formula  symmetry  case  method  result
orthorhombic TaIr  Cmmm, No. 65  -  optB86b-vdW  density of states within about 0.2 eV of the Fermi energy 0.761 states/eV per atom; ⟨vF⟩ 4.684 10⁵ m/s
SrPt3Ga2  P6/mmm  -  HISS  lowest Γ-point phonon frequency excluding acoustic modes (imaginary reported as negative) 49.57 cm⁻¹
triclinic ZnC₄H₄SeS₃  P1, No. 1  at 2 GPa  GGA-PBEsol  maximum first-shell Zn–neighbour separation r_max 2.402 Å; ΔV/V0 -9.291 %
monoclinic Ag₂Cu₃Al₂  C2/m, No. 12  -1% uniaxial strain along [001]  r²SCAN-L  density of states within about 0.2 eV of the Fermi energy 0.262 states/eV per atom
orthorhombic IrCu₂  Immm, No. 71  -  MACE-MPA-0 (machine-learned potential)  volume per atom 12.9 Å³/atom
rhombohedral In₅Ga₂Sb₃As₄  R3m, No. 160  -2.4% uniaxial strain along [0001]  HSE  energy relative to the unstrained structure 4.786 meV/atom; axial stress under uniaxial loading (tensile positive) -2.162 GPa
tetragonal Sr₂Cu₂MgO₂Se₂  I4/mmm, No. 139  -  AK13  mean electronic dielectric constant ε∞ 5.457; orientationally averaged refractive index in the long-wavelength limit 2.336
rhombohedral LiSc₂TaO₆  R3, No. 146  +0.75% biaxial strain in the (0001) plane  MACE-MPA-0 (machine-learned potential)  lowest Γ-point phonon frequency excluding acoustic modes (imaginary reported as negative) 129.5 cm⁻¹